First-principles data

* melt-quenched amorphous InGaZnO4 (quench rate 270 K/ps), Ga atom (bonded to 4 O at 1.83 to 1.88 Å), undefected host, quenched structure no. 2: r2SCAN with semicore states (remark: such values missed their lab check; a learned potential made the glass) C_Q(⁷¹Ga) -10.6 MHz